The (0 1 0) surface plane of YbNi [Pnma] (11.7 Å thick) was studied in PBEsol (remark: doubtful), where its surface energy equals 1.37 J/m².

P substituting for S (site 4 of 5) in Zr2Sn2S5Se3 [P3m1] (1 in 20) was studied in rVV10, where its net spin moment of the cell equals 1 μB and its largest spin moment on one atom equals 0.281 μB.

Within r2SCAN, the (0 0 1) surface plane of americium diiodide (AmI2) [P2_1/c] (11.4 Å thick) (remark: doubtful: it includes the strain energy of another functional's geometry) is found to have a surface energy of 0.31 J/m².

Within r2SCAN, Ga2AlSb3 [Cm] is found to have a lattice constant a of 7.500 Å, a lattice constant b of 13.00 Å and a lattice constant c of 7.146 Å.

Within r2SCAN, a slab cut parallel to the (010) plane of Ga3PAs2 (film thickness ca. 10 Å, Miller–Bravais indices {10-10} in the hexagonal parent, Sb substitution at the outermost As positions) is found to have an electron affinity of 3.82 eV.

SnZrHf2Se8 [C2/m] was studied in r²SCAN+rVV10, where its mean distance from Se to its 3 nearest neighbours equals 2.691 Å.

The neutral Au vacancy in Bi6AuPd [R-3] (supercell size: 32 atoms, reference: pure elements) was studied in HSE06 (remark: doubtful: it includes the strain energy of another functional's geometry), where its formation energy equals 0.85 eV.

A neutral Nb-on-Zr antisite in a sheet of NbZrHfS6 (cell size N_atoms = 36) was studied in LDA, where its work function equals 5.81 eV.

The (1 0 0) surface plane of Al6Ni3PtCo2 [P2/m] (12.2 Å thick) was studied in HSE06, where its theoretical band gap equals 0.00 eV.

A Cl-for-Se substitution in Zn4SSeTe2 [I-4] (1 in every 4 substituted) was studied in PBEsol, where its theoretical widest gap near the Fermi level equals 1.209 eV and its theoretical gap between filled and empty levels equals 0.000 eV.

A Ba-for-La substitution in lanthanum orthoantimonate (LaSbO4) [C2/c] (1 in every 8 substituted) was studied in HSE06, where its theoretical widest gap near the Fermi level equals 3.124 eV, its theoretical gap between filled and empty levels equals 0.600 eV, its net spin moment of the cell equals 1 μB and its largest spin moment on one atom equals 0.388 μB.

A Zn-for-In substitution (4-fold site) in In5CaO8 [F-43m] (1 in every 20 substituted) was studied in r²SCAN+SOC (remark: doubtful), where its substitution energy equals -0.68 eV.

Within LDA, the neutral Sn vacancy (site 1 of 3) in Zn2Sn3CdO6 [Pm] (cell size N_atoms = 24) is found to have a theoretical widest gap near the Fermi level of 0.417 eV and a theoretical gap between filled and empty levels of 0.417 eV.

The (0 1 0) surface plane of NiCoRu [Pmm2] (8.9 Å thick) was studied in PBEsol, where its density of states within about 0.2 eV of the Fermi level equals 1.493 states/eV per atom, its spin polarisation near the Fermi level equals -30.07 % and its largest spin moment on one atom equals 1.620 μB.

Within AM05, a neutral Nb vacancy (8-fold site) in Nb5Ge3 [P63/mcm] (32-atom cell, Ge-rich) (remark: doubtful: it includes the strain energy of another functional's geometry) is found to have a formation energy of 1.00 eV.

Within r²SCAN+D3(BJ), an isolated sheet of BiAlSe is found to have an ionization energy of 4.55 eV.

Within HSE06, Rh2La5Ge [Fmmm] is found to have a density of states within about 0.4 eV of the Fermi level of 0.735 states/eV per atom.

Within HSE06, the (100) surface of Pt2Pd8Bi [C2/m] (13.8 Å film) is found to have a density of states within about 0.2 eV of the Fermi level of 0.624 states/eV per atom.

Within rVV10, a slab cut parallel to the (100) plane of IrLa2Ge (about 11 Å thick, orientation given in the ordered crystal's axes, with scandium in place of the outermost lanthanum) is found to have a work function of 3.79 eV.

Au3AgMg6Ba [Amm2] was studied in r2SCAN, where its formation energy equals -0.49 eV per atom.

Within SCAN, the (1 1 0) surface plane of magnesium methanide (Mg2C) [Fm-3m] (7.7 Å thick) (remark: doubtful: it includes the strain energy of another functional's geometry) is found to have a surface energy of 1.49 J/m².

A neutral Mg-on-Ge antisite in cubic dimagnesium germanide (cell size N_atoms = 24) was studied in r2SCAN, where its mean outward shift of the defect site's first shell of neighbours equals 0.070 Å and its largest shift of a host atom equals 0.070 Å.

Te substituting for S in PtSbS [P213] (1 in 8) was studied in r2SCAN, where its density of states within about 0.4 eV of the Fermi level equals 0.396 states/eV per atom.

Within HSEsol+SOC, the (100) surface of CaTi2WO8 [C2/m] (10.5 Å film) is found to have an ionization energy of 7.86 eV.

Zn3Ni7 [C2/m] was studied in r2SCAN (remark: doubtful), where its formation energy equals -0.13 eV per atom.

Pd4YSr3 [Cm] was studied in optB88-vdW (remark: doubtful: it includes the strain energy of another functional's geometry), where its energy of mixing from YPd and SrPd in the Cmcm structure equals 25.46 meV/atom.

Ga substituting for Zn in Ba3Sr3AgZn2 [P31m] (1 in 6) was studied in r2SCAN, where its substitution energy equals -0.65 eV.

MnTi2Te6 [C2/m] was studied in TM, where its magnetic moment equals 0.36 μB per atom.

A neutral N interstitial in Ag2La5Sb [I4/mcm] (supercell size: 32 atoms, reference: pure elements) was studied in HSE06 (remark: doubtful: it includes the strain energy of another functional's geometry), where its formation energy equals -2.56 eV.

Cd3Zn2Se2Te3 [Imm2] was studied in PBEsol+D3(BJ), where its electron effective mass equals 0.05 electron masses.

Within PBEsol, TiMnSb [P4/nmm] is found to have a lattice constant a of 4.068 Å, a lattice constant c of 6.042 Å, a density of 7.459 g/cm³, a mean distance to the nearest neighbour of 2.555 Å and a shortest distance between two atoms of 2.524 Å.

The (1 0 0) surface plane of iron monoboride (FeB) [Cmcm] (7.1 Å thick) was studied in HSE06, where its density of states within about 0.2 eV of the Fermi level equals 0.212 states/eV per atom, its spin polarisation near the Fermi level equals -7.21 % and its largest spin moment on one atom equals 2.719 μB.